optB88-vdW//r²SCAN+rVV10 predicts that the reaction [C5H14NSi]* + Y(MeCp)3 → MeCp* + [C5H14NSi]Y(MeCp)2* (Y(MeCp)3 = tris(methylcyclopentadienyl)yttrium) at a full inhibitor layer of (dimethylamino)trimethylsilane (bound by SiMe3(NMe2) → SiC5H14N* + ½ H2; 2.0 per nm²) on clean W(110) surface (slab cell with a surface area of 1.48 nm²) (remark: not checked against measurements) has a ΔE_r for forming the adsorbed products from the non-interacting reactants of 0.44 eV.
transition-state theory on HSE06-D3(BJ)//r²SCAN+rVV10 gives the reaction Ru(tmm)(CO)3 → RuC7H6O3* (in which the surface's O-H bond parts; Ru(tmm)(CO)3 = tricarbonyl(trimethylenemethane)ruthenium) at a full inhibitor layer of (dimethylamino)trimethylsilane (bound by SiMe3(NMe2) + H* → SiC3H9* + C2H7N; 3.1 per nm²) on hydroxylated monoclinic HfO2(-111), with 2.3 terminal OH and 2.3 bridging OH per nm² (1.31 nm² cell, gas at 10 Pa) (remark: not checked against measurements; a higher saddle may lie on the way; other bonds change too; the product can fall back, so it assumes a further step that takes 1 s; with estimated vibrations) a log10 of the site-normalized net reaction rate in s⁻¹ at 150 °C, with competing channels neglected of -48.3, a log10 of the site-normalized net reaction rate in s⁻¹ at 250 °C, with competing channels neglected of -42.0 and a log10 of the site-normalized net reaction rate in s⁻¹ at 350 °C, with competing channels neglected of -37.7.
transition-state theory on rev-vdW-DF2//r²SCAN+rVV10 gives the reaction RuO4 → RuO3* + O* at a full inhibitor layer of CF3COOH (bound by CF3COOH → C2O2F3* + ½ H2; 5.6 per nm²) on bare TiN(100) slab (1.78 nm² slab cell, gas phase at 10 Pa) (remark: not checked against measurements; from a constrained structure, not a true saddle; other bonds change too; the inhibitors move aside, over an unknown barrier; the top is only an upper limit; the top may be a constrained point on the way into the layer; with estimated vibrations) a log k_b (base 10, backward reaction, s⁻¹) at 250 °C of -0.8.
transition-state theory on rev-vdW-DF2//r²SCAN+rVV10 (no better than guessing on published processes) gives the initial uptake of bis(acetylacetonato)dicarbonylruthenium with no inhibitor on TiN(111) with a full O layer on the sites of the next N layer and one third of the O terminated by H, versus amorphous SiO2 (4.1 OH/nm²) (p_precursor = 10 Pa) (remark: this method missed its lab check on sticking probabilities; first steps on ideal surfaces, not a film's selectivity; one patch of a glass that a learned potential made; the slab has a lower form; this approach missed its lab check on selectivity; uptake on SiO2 is rough; uptake on oxidised TiN is rough) a decades of uptake selectivity, oxidised TiN over SiO2, at 250 °C of 0.7 and a decades of uptake selectivity, oxidised TiN over SiO2, at 350 °C of -0.7.
r²SCAN+rVV10 predicts that bis(ethylcyclopentadienyl)ruthenium adsorbed on a full inhibitor layer of p-toluidine (bound by toluidine → C7H8N* + ½ H2; 1.9 per nm²), less one molecule per cell, on clean Ru(0001) surface (slab cell with a surface area of 1.57 nm²) has a shortest Ru_mol···Ru_surf contact of 2.53 Å, a shortest distance from the molecule's C to the surface's Ru of 2.11 Å, a height of the precursor Ru atom above the topmost heavy atom of the undisturbed layer of -0.7 Å and a Q_Bader(adsorbate) of -0.47 e.
transition-state theory on ωB97M-V//r²SCAN+rVV10 predicts that RuO4 adsorbed on low-cristobalite SiO2(101) carrying 4.9 Si-H moieties per nm² (slab cell with a surface area of 1.63 nm²) (remark: not checked against measurements; a lower, reacted state exists) has an Arrhenius desorption activation energy of the intact molecule at 250 °C of 0.21 eV, a log10(k_des/s⁻¹) for molecular desorption at 150 °C of 12.4 and a log10(k_des/s⁻¹) for molecular desorption at 250 °C of 12.9.
r²SCAN+rVV10 predicts that a full inhibitor layer of iodoethane (bound by EtI → C2H5* + I*) on clean Mo(110) surface (grafting density 2.6 molecules/nm², 1.54 nm² simulation cell) (remark: this method missed its lab check on layers' densities and losses) has a mean reaction energy per molecule of -3.69 eV.
HSE06-D3(BJ)//r²SCAN+rVV10 predicts that the reaction Ge-H* + Ru(tmm)(CO)3 → Ge-Ru(CO)3(tmm·H)* (Ru(tmm)(CO)3 = tricarbonyl(trimethylenemethane)ruthenium) on Si0.5Ge0.5(100) carrying OH on the Si and H on the Ge of each dimer, alternately on either side of the row (slab cell with a surface area of 1.22 nm²) (remark: not checked against measurements; one random arrangement of the alloy) has a ΔE_r for forming the adsorbed products from the non-interacting reactants of -1.17 eV.
r²SCAN+rVV10 gives the reaction O-H* + HfCp(NMe2)3 → O-Hf(NMe2)3* + CpH (HfCp(NMe2)3 = (cyclopentadienyl)tris(dimethylamido)hafnium) on hydroxylated (0001) surface of hexagonal La2O3 with 10.0 OH groups per nm² (slab cell with a surface area of 1.20 nm²) (remark: other bonds change too; the slab has a lower form; the surface has many forms, and lower ones may exist) a Hf–O bond length of the newly formed bond in the product of 1.91 Å.
transition-state theory on r²SCAN+rVV10 predicts that MoO2Cl2 adsorbed on a full inhibitor layer of (dimethylamino)trimethylsilane (bound by SiMe3(NMe2) → SiC5H14N* + ½ H2; 0.9 per nm²) on bare Pnma-NiSi(010) (b < a, c) (1.13 nm² slab cell, gas phase at 10 Pa) (remark: not checked against measurements; the slab has a lower form; with estimated vibrations) has a log10 θ_mol,eq (fractional, non-reactive) at 400 °C of 0.0.
transition-state theory on r²SCAN+rVV10 predicts that the reaction MoCl5 → MoCl5* (in which the surface's Si-Si bond parts) on Si(110), with one H on each top Si atom (1.25 nm² cell, gas at 10 Pa) (remark: this method missed its lab check on sticking probabilities; with estimated vibrations) has a log10(A / s⁻¹) for the reaction from the adsorbed state at 250 °C of 12.2 and a common logarithm of the forward reaction rate coefficient (per second, from the adsorbed state) at 250 °C of 6.6.
transition-state theory on optB88-vdW//r²SCAN+rVV10 gives the reaction O-H* + Ru(EtCp)2 → O-Ru(EtCp)* + EtCpH (Ru(EtCp)2 = bis(ethylcyclopentadienyl)ruthenium) at a full inhibitor layer of butanethiol (bound by BuSH + OH* → C4H9S* + H2O; 4.1 per nm²), less one molecule per cell, on amorphous MoO3 surface bearing 4.1 OH groups per square nanometer, a model of the native oxide on Mo metal (1.46 nm² slab cell, gas phase at 10 Pa) (remark: not checked against measurements; a spectator ligand has slipped on or left its metal; from a constrained structure, not a true saddle; its electronic state is in doubt; one patch of a glass that a learned potential made; other bonds change too; with estimated vibrations) a log10 of the site-normalized net reaction rate in s⁻¹ at 150 °C, with competing channels neglected of -10.6, a log10 of the site-normalized net reaction rate in s⁻¹ at 250 °C, with competing channels neglected of -7.9 and a log10 of the site-normalized net reaction rate in s⁻¹ at 350 °C, with competing channels neglected of -6.8.
optB88-vdW//r²SCAN+rVV10 predicts that the reaction Ru(EtCp)* + H2 → RuH* + EtCpH on Cu2O(100) with 5.6 bridging OH per nm² (a model of copper's native oxide), carrying the product of O-H* + Ru(EtCp)(dmpd) → O-Ru(EtCp)* + Hdmpd (slab cell with a surface area of 1.43 nm²) (remark: not checked against measurements; the precursor's own reaction is doubtful) has a ΔE_r for forming the adsorbed products from the non-interacting reactants of 0.04 eV, an overall reaction energy, separated reactants to separated products of 2.76 eV and a by-product desorption energy of 2.72 eV.
optB88-vdW//r²SCAN+rVV10 predicts that the reaction WF5* + H2 → WHF4* + HF on surface product of WF6 + N-H* → N-WF5* + HF on a-Si3N4 with 4.3 NH2 and 4.3 NH sites per square nanometer (slab cell with a surface area of 1.16 nm²) (remark: not checked against measurements; its edge-sharing tetrahedra may be unusually reactive; one patch of a glass that a learned potential made; the precursor's own reaction is doubtful; the slab has a lower form) has an activation barrier from the adsorbed state of 1.29 eV, a transition-state energy relative to the separated reactants of 1.17 eV, a ΔE_r for forming the adsorbed products from the non-interacting reactants of 0.89 eV, an overall energy change from isolated reactants to isolated products (with annealing of the surface) of 1.27 eV and a by-product desorption energy of 0.66 eV.
transition-state theory on rev-vdW-DF2//r²SCAN+rVV10 predicts that the reaction C12H28NSi* + H2 → SiMe2(nOct)(NMe2) + H* at a full inhibitor layer of (dimethylamino)dimethyl(octyl)silane (bound by SiMe2(nOct)(NMe2) → SiC12H28N* + ½ H2; 1.3 per nm²) on clean Cu(111) surface (1.48 nm² slab cell, gas phase at 10 Pa) (remark: r2SCAN+rVV10 missed its lab check on layers' densities and losses; crowded by its periodic images) has a log k_b (base 10, backward reaction, s⁻¹) at 250 °C of -0.1 and a log10 of the probability of reaction per gas-surface collision at 250 °C of -7.4.
r²SCAN+rVV10 gives RuO4 adsorbed on (0001)-oriented 4H-SiC whose topmost Si atoms each carry one chemisorbed H (slab cell with a surface area of 0.98 nm²) (remark: on the hexagonally stacked one of this polytype's two terraces) a molar entropy of adsorption (harmonic) at 250 °C and 1 bar of -129 J/(mol K).
r²SCAN+rVV10 predicts that the reaction C5H7O2* + H2 → Hacac + H* at a full inhibitor layer of acetylacetone (enol) (bound by Hacac → C5H7O2* + ½ H2; 2.4 per nm²) on clean Pt(111) surface (slab cell with a surface area of 1.67 nm²) (remark: this method missed its lab check on layers' densities and losses) has a ΔE_r for forming the adsorbed products from the non-interacting reactants of -0.49 eV, an overall reaction energy, separated reactants to separated products of 0.66 eV and a by-product desorption energy of 1.15 eV.
transition-state theory on optB88-vdW//r²SCAN+rVV10 gives the reaction Ru(tmm)(CO)3 → Ru(tmm)(CO)2* + CO (Ru(tmm)(CO)3 = tricarbonyl(trimethylenemethane)ruthenium) at a full inhibitor layer of butylphosphonic acid (bound by BuPO3H2 → PC4H10O3* + H*; 2.8 per nm²), less one molecule per cell, on wurtzite CoO(0001) with 5.7 bridging OH per nm² (a model of cobalt's native oxide) (1.40 nm² cell, gas at 10 Pa) (remark: not checked against measurements; an unconfirmed saddle; this method nearly closes the oxide's gap; with estimated vibrations) an Arrhenius E_a of the reaction from the adsorbed state at 250 °C of 1.86 eV, a common logarithm of the forward reaction rate coefficient (per second, from the adsorbed state) at 250 °C of -4.7 and a log10 of the probability of reaction per gas-surface collision at 250 °C of -11.7.